According to r2SCAN meta-GGA, TaWCo6 (P4/mmm) has an average DOS within approximately ±0.2 eV of the Fermi level of 0.795 states/eV per atom.

At the GGA-PBEsol level, rhombohedral CrNbN2 (R-3m, rhombohedral) shows an average DOS within approximately ±0.2 eV of the Fermi level of 0.487 states/eV per atom, an average vF of 5.164 10⁵ m/s, a DOS spin polarization near EF of -6.56 % and a maximum local spin moment of 1.824 μB.

At the GGA-PBE level, rhombohedral TiTaSi2 (R-3m, rhombohedral) (biaxial ε∥ = +1%, (0001) plane) shows an average DOS within approximately ±0.2 eV of the Fermi level of 0.624 states/eV per atom, an average vF of 3.968 10⁵ m/s, an E(ε) − E(0) of 1.069 meV atom⁻¹ and an average in-plane normal stress (+ tensile, − compressive) of 0.905 GPa.

According to DFT-LDA, tetragonal ScNbC2 (P4/mmm, tetragonal) has an average DOS within approximately ±0.2 eV of the Fermi level of 0.174 states/eV per atom and an average vF of 4.651 10⁵ m/s.

According to r2SCAN meta-GGA, AuPd4In3 (P-6m2) (on the lattice of AuAg4In3) (remark: doubtful) has an average DOS within approximately ±0.2 eV of the Fermi level of 0.631 states/eV per atom.

According to LAK, trigonal CuAlO2 (copper aluminum oxide) (P3m1, trigonal) (remark: doubtful) has an average DOS within approximately ±0.2 eV of the Fermi level of 0.182 states/eV per atom.

According to optB88-vdW, trigonal MoSi3C4 (P3m1, trigonal) has an average DOS within approximately ±0.2 eV of the Fermi level of 0.257 states/eV per atom.

At the GGA-PBEsol level, Hf2ZrTiN4 (Cmmm) (+5.4% shear strain between [001] and [010]) shows an average DOS within approximately ±0.2 eV of the Fermi level of 0.356 states/eV per atom, an E(ε) − E(0) of 13.64 meV atom⁻¹ and a shear stress σs of 7.478 GPa.

At the GGA-PBEsol level, Zn2Sb (P4/nmm) shows an average DOS within approximately ±0.2 eV of the Fermi level of 0.369 states/eV per atom.

At the vdW-DF-cx level, hexagonal NbMoTe4 (P-6m2, hexagonal) (biaxial ε∥ = +3.6%, (0001) plane) shows an average DOS within approximately ±0.2 eV of the Fermi level of 0.537 states/eV per atom.

At the r2SCAN meta-GGA level, W2TaSi3 (Cm) shows an average DOS within approximately ±0.2 eV of the Fermi level of 0.439 states/eV per atom.

According to GGA-PBE, tetragonal HfPdNi2Ge2 (P4mm, tetragonal) (+3.6% shear deformation between [100] and [001]) has an average DOS within approximately ±0.2 eV of the Fermi level of 0.978 states/eV per atom.

At the r2SCAN meta-GGA level, D022-TiGa3 shows an average DOS within approximately ±0.2 eV of the Fermi level of 0.330 states/eV per atom and an average vF of 6.049 10⁵ m/s.

According to GGA-PBE, orthorhombic CoB (cobalt monoboride) (Pnma, orthorhombic) (-1.2% axial strain in the [010] direction) (remark: doubtful) has an average DOS within approximately ±0.2 eV of the Fermi level of 0.242 states/eV per atom.

At the r2SCAN meta-GGA level, monoclinic Mn2NiCo (C2/m, monoclinic) (7.5 GPa) shows an average DOS within approximately ±0.2 eV of the Fermi level of 1.466 states/eV per atom and an average vF of 2.688 10⁵ m/s.

At the r²SCAN+rVV10 level, Ge2Si3C5 (R3m) shows an average DOS within approximately ±0.2 eV of the Fermi level of 0.117 states/eV per atom.

At the PBE+rVV10L level, hexagonal MoVS2Se2 (P-6m2, hexagonal) (biaxial ε∥ = +1.5%, (0001) plane) shows an average DOS within approximately ±0.2 eV of the Fermi level of 0.408 states/eV per atom, a DOS spin polarization near EF of -53.41 % and a maximum local spin moment of 0.673 μB.

According to WC, hexagonal Ti (titanium) (P6/mmm, hexagonal) (+1% [11-20] uniaxial strain, lateral dimensions fixed) has an average DOS within approximately ±0.2 eV of the Fermi level of 1.000 states/eV per atom and an average vF of 2.153 10⁵ m/s.

At the GGA-PBE level, orthorhombic TiTaNbN3 (Imm2, orthorhombic) shows an average DOS within approximately ±0.2 eV of the Fermi level of 0.424 states/eV per atom.

At the optB88-vdW level, orthorhombic LaYTe6 (Amm2, orthorhombic) (biaxial ε∥ = +1.6%, (001) plane) (remark: doubtful) shows an average DOS within approximately ±0.2 eV of the Fermi level of 0.290 states/eV per atom.

At the LAK level, L12 Pt3Al (same cell size and shape as Pt3Ga) shows an average DOS within approximately ±0.2 eV of the Fermi level of 0.711 states/eV per atom and an average vF of 3.821 10⁵ m/s.

According to GGA-PBE, hexagonal Cd3B2Pb3C2 (P-6m2, hexagonal) has an average DOS within approximately ±0.2 eV of the Fermi level of 0.419 states/eV per atom.

According to r2SCAN meta-GGA, Pt3NiGeSi3 (Pm) (at 8 GPa) has an average DOS within approximately ±0.2 eV of the Fermi level of 0.247 states/eV per atom.

At the GGA-PBEsol level, tetragonal BaCaRu2O6 (I-42m, tetragonal) (same cell size and shape as SrCaRu2O6) shows an average DOS within approximately ±0.2 eV of the Fermi level of 0.573 states/eV per atom, a DOS spin polarization near EF of -15.16 % and a maximum local spin moment of 1.060 μB.

At the LDA (VWN) level, tetragonal La2MoSbTe2 (P-4m2, tetragonal) shows an average DOS within approximately ±0.2 eV of the Fermi level of 1.014 states/eV per atom.

At the GGA-PBEsol level, cubic Li3Zn (Fm-3m, cubic) shows an average DOS within approximately ±0.2 eV of the Fermi level of 0.454 states/eV per atom and an average vF of 7.434 10⁵ m/s.

At the GGA-PBEsol level, tetragonal BaNi2As2 (+3% axial strain in the [001] direction) shows an average DOS within approximately ±0.2 eV of the Fermi level of 0.799 states/eV per atom, an E(ε) − E(0) of 1.824 meV atom⁻¹ and a uniaxial stress (tension positive) of 0.942 GPa.

According to GGA-PBE, orthorhombic TiSi2C2Sn (Imm2, orthorhombic) has an average DOS within approximately ±0.2 eV of the Fermi level of 0.458 states/eV per atom, a DOS spin polarization near EF of -9.33 % and a maximum local spin moment of 1.087 μB.

According to WC, cubic LaIn3 (Pm-3m, cubic) has an average DOS within approximately ±0.2 eV of the Fermi level of 0.524 states/eV per atom.

At the GGA-PBEsol level, monoclinic RuCoNi (C2/m, monoclinic) (+3% axial strain in the [010] direction) shows an average DOS within approximately ±0.2 eV of the Fermi level of 1.404 states/eV per atom, a DOS spin polarization near EF of -16.25 %, a maximum local spin moment of 1.367 μB, an E(ε) − E(0) of 8.403 meV atom⁻¹ and a uniaxial stress (tension positive) of 7.259 GPa.

According to GGA-PBE, tetragonal CaPd2Ge2 (I4/mmm, tetragonal) has an average DOS within approximately ±0.2 eV of the Fermi level of 0.523 states/eV per atom.

At the GGA-PBE level, cubic FeSi (iron monosilicide) (Fm-3m, cubic) (remark: not the ground state) shows an average DOS within approximately ±0.2 eV of the Fermi level of 1.455 states/eV per atom, an average vF of 2.586 10⁵ m/s, a DOS spin polarization near EF of -61.61 %, a maximum local spin moment of 1.412 μB and an energy relative to the P213 phase of 772.6 meV atom⁻¹.